PbLaO<sub>2</sub>Cl (P2<sub>1</sub>/m, No. 11) was studied in r2SCAN meta-GGA, where its magnetization M equals 0.00 μ_B/atom.

Rb<sub>3</sub>Cl<sub>2</sub> (P-3m1, No. 164) was studied in DFT (PBE), where its magnetization M equals 0.00 μ_B/atom.

HfNiP (Pnma) was studied in r2SCAN meta-GGA, where its magnetization M equals 0.00 μ_B/atom.

Within r2SCAN meta-GGA, Sm<sub>4</sub>Mn<sub>2</sub>Sb<sub>3</sub>O<sub>4</sub> (I4/mmm, No. 139) (remark: 4f moments left out) is found to have a magnetization M of 0.00 μ_B/atom.

Nb2VN3 (P-6m2) was studied in r2SCAN meta-GGA, where its magnetization M equals 0.00 μ_B/atom.

NiPdH<sub>2</sub> (P4/mmm, No. 123) was studied in r2SCAN meta-GGA, where its magnetization M equals 0.00 μ_B/atom.

Within r²SCAN+rVV10, Cs2TlAsBr6 (R-3) is found to have a magnetization M of 0.00 μ_B/atom.

SrZnSiSe<sub>4</sub> (I222, No. 23) was studied in r²SCAN+rVV10, where its magnetization M equals 0.00 μ_B/atom.

Within r2SCAN meta-GGA, RaThO3 (P4/mbm) is found to have a magnetization M of 0.00 μ_B/atom.

Within r²SCAN+rVV10, Sr<sub>3</sub>Hg<sub>11</sub>Te<sub>2</sub> (R-3m, No. 166) is found to have a magnetization M of 0.00 μ_B/atom.

Within r²SCAN+rVV10, PbInCl<sub>3</sub> (R3c, No. 161) is found to have a magnetization M of 0.00 μ_B/atom.

Ge5Si (Imm2) was studied in HSE06 hybrid DFT, where its magnetization M equals 0.00 μ_B/atom.

Within r2SCAN meta-GGA, RuPtIn<sub>2</sub>Sn<sub>2</sub> (R-3m, No. 166) is found to have a magnetization M of 0.00 μ_B/atom.

ScAl<sub>2</sub>N<sub>3</sub> (Cmc2<sub>1</sub>, No. 36) was studied in r2SCAN meta-GGA, where its magnetization M equals 0.00 μ_B/atom.

KZn₄SnAs₂ (R3̄m, no. 166) was studied in DFT (PBEsol), where its magnetization M equals 0.00 μ_B/atom.

Within r²SCAN+D4, GaOF (Pna21) is found to have a magnetization M of 0.00 μ_B/atom.

Within r²SCAN+rVV10, Lu2SnI2 (P-3m1) is found to have a magnetization M of 0.00 μ_B/atom.

Within r²SCAN+rVV10, LiBH<sub>4</sub> (Cc, No. 9) is found to have a magnetization M of 0.00 μ_B/atom.

Within r2SCAN meta-GGA, Mg<sub>2</sub>Pt<sub>4</sub>Si (P4/mmm, No. 123) is found to have a magnetization M of 0.00 μ_B/atom.

TaAs2 (C2/m) was studied in vdW-DF3-opt2, where its magnetization M equals 0.00 μ_B/atom.

Within r²SCAN+rVV10, Ca<sub>2</sub>As (I4/mmm, No. 139) is found to have a magnetization M of 0.00 μ_B/atom.

HfRu<sub>3</sub>C (Pm-3m, No. 221) was studied in DFT (PBEsol), where its magnetization M equals 0.00 μ_B/atom.

Within r²SCAN+rVV10, TlBO2 (P21) is found to have a magnetization M of 0.00 μ_B/atom.

ZnV<sub>2</sub>MoO<sub>9</sub> (P4/n, No. 85) was studied in r2SCAN meta-GGA, where its magnetization M equals 0.00 μ_B/atom.